First-principles data

## OH-terminated amorphous SiO2 (4.1 OH nm⁻²), surface O atom (bonded to Si, and to Hf of the adsorbate; 0.2 Å below the adsorbate-free surface's top heavy atom; one of 3 alike) beside the adsorbed product of the step O-H* + (O)2Hf(NEtMe)2* → (O)3Hf(NEtMe)* + HNEtMe (earlier: Hf(NEtMe)4 binds at O-H and loses NEtMe as HNEtMe, then the grafted group loses NEtMe as HNEtMe to another O-H), coverage 0.69 per nm²
HSE06 ΔSCF on r2SCAN+rVV10 geometries results
remark: its lab check passed, but had no case like this; one small patch, and a learned potential made the glass; the surface is metastable, as it has a lower form; the product may have lower forms
oxygen 1s ionisation energy referred to the adsorbate-free surface's vacuum level after calibration against a single measured line: 536.96 eV
O 1s binding energy shift relative to the substrate peak: -1.21 eV